Computed values

DFT-PBEsol predicts that As2Ca in P21/m (remark: doubtful: differences from other cells or methods may come from unequal k-meshes, smearings or other settings) has a lowest zone-center optical phonon frequency (negative if imaginary) of 70.51 cm-1.
DFT-r2SCAN predicts that MoZr3 in Immm has a lowest zone-center optical phonon frequency (negative if imaginary) of -51.53 cm-1.
DFT-PBEsol gives AsTe2 in C2/m (under +3% shear between [001] and [010]) a lowest zone-center optical phonon frequency (negative if imaginary) of 43.56 cm-1.
vdW-DF-C09 gives ordered Mg0.5Cd0.5Se in P-4m2 a lowest zone-center optical phonon frequency (negative if imaginary) of 37.14 cm-1.
DFT-HSE06 gives Cu3GaS4 in I-42m a lowest zone-center optical phonon frequency (negative if imaginary) of 93.61 cm-1.
r2SCAN+D3(BJ)-ATM predicts that AsBaBiO6 in P312 has a lowest zone-center optical phonon frequency (negative if imaginary) of 92.78 cm-1, an ε∞ (isotropic average) of 3.811, a directionally averaged long-wavelength refractive index of 1.952 and a birefringence n∥ − n⊥ relative to the optic axis of -0.277.
MACE-MPA-0 (machine-learned potential) predicts that rhombohedral BiFeO3 in R3c (-1% equibiaxial strain in (0001)) has a lowest zone-center optical phonon frequency (negative if imaginary) of 85.25 cm-1.
DFT-PBEsol gives Cd4SeTe3 in Pm (-1.5% biaxial strain in the (001) plane, other dimensions held) a lowest zone-center optical phonon frequency (negative if imaginary) of 22.09 cm-1.
EAM (force field) gives FeNi10Pt in C2/m (uniaxial strain ε = -2.4% along [010]) a lowest zone-center optical phonon frequency (negative if imaginary) of 76.94 cm-1.
vdW-DF3-opt1 predicts that MgHf3As4 in Pm-3m has a lowest zone-center optical phonon frequency (negative if imaginary) of 45.42 cm-1.
DFT-r2SCAN gives AuMg4Pd2Rh in R-3m (uniaxial strain ε = -2% along [0001]) a lowest zone-center optical phonon frequency (negative if imaginary) of 78.27 cm-1.
PET-OMat-S (machine-learned potential) gives Al2GaV3Zn6 in C2/m a lowest zone-center optical phonon frequency (negative if imaginary) of 112.5 cm-1.
DFT-PBEsol predicts that BIn2NP2 in Cm (uniaxial strain ε = -1.5% along [001]) has a lowest zone-center optical phonon frequency (negative if imaginary) of 66.55 cm-1.
SevenNet-l3i5+D3(BJ) (machine-learned potential) gives BiLa3O3 in C2/m a lowest zone-center optical phonon frequency (negative if imaginary) of 39.07 cm-1.
PET-MAD-S 1.6 (machine-learned potential) predicts that Pb2SSe2Sn in P-3m1 (+1% equibiaxial strain in (10-10)) has a lowest zone-center optical phonon frequency (negative if imaginary) of 24.21 cm-1.
DFT-PBEsol gives ILaN2Th in P21/m (at p = 3 GPa) a lowest zone-center optical phonon frequency (negative if imaginary) of 47.86 cm-1.
SevenNet-0+D3(BJ) (machine-learned potential) gives LaLuNb2O8 in I-4 a lowest zone-center optical phonon frequency (negative if imaginary) of 91.96 cm-1.
PET-OMat-S (machine-learned potential) gives Ag2NiSn2 in P-6m2 (using the NiCu2Sn2 cell parameters) a lowest zone-center optical phonon frequency (negative if imaginary) of 92.60 cm-1.
SevenNet-l3i5 (machine-learned potential) gives O6PbRuSc2 in R3 (+2% equibiaxial strain in (0001)) a lowest zone-center optical phonon frequency (negative if imaginary) of 78.72 cm-1.
DFT-PBEsol predicts that GaAl2P2As in I-4m2 (+1.5% uniaxial strain along [110]) has a lowest zone-center optical phonon frequency (negative if imaginary) of 90.64 cm-1, a Tr(κL)/3 at 300 K of 36.86 W/(m·K), a lattice contribution to the thermal conductivity normal to the c axis at 300 K of 41.51 W/(m·K) and an average lattice thermal conductivity of the isotopically pure crystal at 300 K of 37.59 W/(m·K).
SevenNet-0 (machine-learned potential) predicts that BeCdSe4Zn2 in R3m has a lowest zone-center optical phonon frequency (negative if imaginary) of 34.72 cm-1.
DFT-PBEsol gives K2Na2TiTe4 in C222 a lowest zone-center optical phonon frequency (negative if imaginary) of -25.53 cm-1.
MACE-MPA-0 (machine-learned potential) gives BaLa2SnO6 in R3 a lowest zone-center optical phonon frequency (negative if imaginary) of 74.98 cm-1.
PET-OMAD-S (machine-learned potential) gives In4N4SZn in R3m (-1% equibiaxial strain in (0001)) a lowest zone-center optical phonon frequency (negative if imaginary) of 21.69 cm-1.